DFT results

Compound  Space group  Case  Method  Remark  Result
Zr2Hf2CN3  P3m1  -  optB88-vdW  -  mean density of states in a window of roughly ±0.2 eV centred on EF 0.265 states/eV per atom
Zn2Au2Pd  R-3m  at 3 GPa  r2SCAN  -  mean density of states in a window of roughly ±0.2 eV centred on EF 0.207 states/eV per atom
PtPd2Mg  P4/mmm  -  WC  -  mean density of states in a window of roughly ±0.2 eV centred on EF 0.918 states/eV per atom; mean magnitude of the group velocity on the Fermi surface 3.500 10⁵ m/s
Ir4EuSrGe4  Cmmm  -  r2SCAN+SOC  -  mean density of states in a window of roughly ±0.2 eV centred on EF 0.563 states/eV per atom; maximum site-projected spin moment 6.411 μ_B; maximum absolute site-resolved orbital moment m_orb 0.276 μ_B
Au8Cr  I4/mmm  -  HSE06  -  mean density of states in a window of roughly ±0.2 eV centred on EF 0.242 states/eV per atom; degree of spin polarisation around EF -10.03 %; maximum site-projected spin moment 4.134 μ_B
CuLaZn2  F-43m  -  PBEsol  -  mean density of states in a window of roughly ±0.2 eV centred on EF 0.405 states/eV per atom; mean magnitude of the group velocity on the Fermi surface 4.863 10⁵ m/s; C11 108.9 GPa; C12 59.18 GPa; C44 -8.01 GPa
ZrCu4Sn  F-43m  -  LDA (VWN)  -  mean density of states in a window of roughly ±0.2 eV centred on EF 0.908 states/eV per atom
Sn2Pd2Ba  C2/m  under uniaxial strain of +2.4% in the [100] direction, other dimensions fixed  r2SCAN+SOC  -  mean density of states in a window of roughly ±0.2 eV centred on EF 0.517 states/eV per atom
Ir3Mo  P63/mmc  (0001)-plane biaxial strain: +1.5%  LDA  -  mean density of states in a window of roughly ±0.2 eV centred on EF 0.579 states/eV per atom
GaGd3O  Pm-3m  uniaxial strain ε = -2.4% along [001]  HSE12s  not the ground state  mean density of states in a window of roughly ±0.2 eV centred on EF 0.457 states/eV per atom; degree of spin polarisation around EF 40.58 %; maximum site-projected spin moment 7.192 μ_B; strain energy per atom 4.302 meV per atom; uniaxial stress σ (positive in tension) -2.455 GPa
AgNb5  Cmmm  uniaxial strain ε = +3% along [100]  PBEsol  -  mean density of states in a window of roughly ±0.2 eV centred on EF 0.947 states/eV per atom; strain energy per atom 7.800 meV per atom; uniaxial stress σ (positive in tension) 4.562 GPa
MoHfB4  P6/mmm  -  LDA  -  mean density of states in a window of roughly ±0.2 eV centred on EF 0.353 states/eV per atom